* amorphous In-Ga-Zn oxide (In:Ga:Zn = 2:3:1), Ga atom (bonded to 4 O; 3.07 Å from the defect) at interstitial H (charge +1; as a hydroxyl; nearest metals Ga at 2.4 Å, In at 2.6 Å, In at 2.9 Å, Zn at 3.0 Å and Ga at 3.1 Å): r²SCAN (remark: such values missed their lab check; a learned potential made the glass; includes a lasting rearrangement of the glass) NQCC C_Q for Ga-71 -15.7 MHz, EFG asymmetry parameter η 0.84
* non-crystalline In-Ga oxide of metal composition In:Ga = 1:5, Ga atom (bonded to 5 O at 1.82 to 2.18 Å), defect-free, quenched sample 2: r2SCAN with semicore states (remark: such values missed their lab check; a learned potential made the glass; the sign means little, as η is near 1) NQCC C_Q for Ga-71 -22.2 MHz
* InGaZnO4 in a low-density amorphous state at 4.75 g/cm³, Ga atom (bonded to 4 O at 1.81 to 1.86 Å), defect-free, quenched sample 5: LAK on r2SCAN geometries (remark: such values missed their lab check; a learned potential made the glass) NQCC C_Q for Ga-71 14.6 MHz
* amorphous In-Ga oxide (In:Ga = 1:2), Ga atom (bonded to 6 O; 3.93 Å from the defect) at interstitial H (charge -1; as a hydroxyl; nearest metals Ga at 2.5 Å, In at 2.6 Å, Ga at 2.6 Å, In at 2.8 Å and Ga at 2.9 Å): r²SCAN (remark: such values missed their lab check; a learned potential made the glass; metals trap two of the electrons, and in HSE06 such forms are almost never as stable as charge +1; includes a lasting rearrangement of the glass) NQCC C_Q for Ga-71 9.0 MHz, EFG asymmetry parameter η 0.48
* non-crystalline In-Ga oxide of metal composition In:Ga = 1:1, Ga atom (bonded to 4 O; to 5 O without the defect; 2.34 Å from the defect) at an O vacancy holding two H (charge +2; as one H on metal and a hydroxyl; the missing O was bonded to 1 In and 2 Ga; nearest metals Ga at 1.6 Å, In at 2.1 Å, Ga at 2.7 Å, Ga at 3.0 Å and In at 3.2 Å): r²SCAN (remark: such values missed their lab check; a learned potential made the glass) NQCC C_Q for Ga-71 20.9 MHz, EFG asymmetry parameter η 0.35
* amorphous indium gallium zinc oxide with an atomic ratio of In:Ga:Zn = 3:1:2, Ga atom (neighbours O at 1.89, 1.90, 1.91 and 1.96 Å; H at 1.68 Å; nearest metal Zn at 3.04 Å; 1.68 Å from the defect) at interstitial H (charge -1; as H on metal; nearest metals Ga at 1.7 Å, In at 1.9 Å, Zn at 2.2 Å, Ga at 3.0 Å and In at 3.4 Å): HSE06 on r2SCAN geometries (remark: such values missed their lab check; a learned potential made the glass; the structure isn't a minimum in HSE06; usually not the lowest form at this charge) NQCC C_Q for Ga-71 8.0 MHz, EFG asymmetry parameter η 0.66
* amorphous indium gallium zinc oxide with an atomic ratio of In:Ga:Zn = 1:4:1, Ga atom (bonded to 5 O; to 4 O without the defect; 3.48 Å from the defect) at interstitial H (charge -1; as H on metal; nearest metals Ga at 1.6 Å, Ga at 2.2 Å, Ga at 3.2 Å, Ga at 3.3 Å and In at 3.4 Å): r²SCAN (remark: such values missed their lab check; a learned potential made the glass; usually not the lowest form at this charge; includes a lasting rearrangement of the glass) NQCC C_Q for Ga-71 -28.4 MHz, EFG asymmetry parameter η 0.32
* Ga2O3 in the amorphous phase, Ga atom (bonded to 5 O at 1.87 to 2.13 Å), defect-free, quenched sample 4: r²SCAN (remark: such values missed their lab check; a learned potential made the glass) NQCC C_Q for Ga-71 -26.2 MHz, EFG asymmetry parameter η 0.40
* amorphous indium gallium zinc oxide with an atomic ratio of In:Ga:Zn = 2:1:1, Ga atom (with a share of the trapped electrons; neighbours O at 1.83, 1.87 and 1.91 Å; nearest metal Ga at 2.64 Å; 1.58 Å from the defect) at an O vacancy (charge 0; the missing O was bonded to 1 In and 2 Ga; nearest metals Ga at 1.6 Å, Ga at 1.6 Å, In at 2.1 Å, Zn at 3.2 Å and In at 3.2 Å): LAK on r2SCAN geometries (remark: such values missed their lab check; a learned potential made the glass) NQCC C_Q for Ga-71 -10.9 MHz, EFG asymmetry parameter η 0.44
* non-crystalline Ga-Zn oxide of metal composition Ga:Zn = 5:1, Ga atom (bonded to 4 O; to 5 O without the defect; 2.22 Å from the defect) at an O vacancy holding two H (charge +2; as one H on metal and a hydroxyl; the missing O was bonded to 3 Ga; nearest metals Ga at 1.8 Å, Ga at 1.9 Å, Ga at 2.2 Å, Ga at 3.4 Å and Ga at 3.7 Å): HSE06 on r2SCAN geometries (remark: such values missed their lab check; a learned potential made the glass) NQCC C_Q for Ga-71 24.0 MHz
* amorphous indium gallium zinc oxide with an atomic ratio of In:Ga:Zn = 1:2:1, Ga atom (bonded to 4 O; 3.48 Å from the defect) at interstitial H (charge -1; as H on metal; nearest metals Zn at 1.5 Å, Ga at 2.1 Å, In at 3.3 Å, Zn at 3.4 Å and Ga at 3.5 Å): HSE06 on r2SCAN geometries (remark: such values missed their lab check; a learned potential made the glass; usually not the lowest form at this charge; includes a lasting rearrangement of the glass) NQCC C_Q for Ga-71 27.4 MHz
* amorphous indium gallium zinc oxide with an atomic ratio of In:Ga:Zn = 1:3:6, Ga atom (bonded to 4 O at 1.81 to 1.90 Å), defect-free, quenched sample 4: LAK on r2SCAN geometries (remark: such values missed their lab check; a learned potential made the glass) NQCC C_Q for Ga-71 -14.4 MHz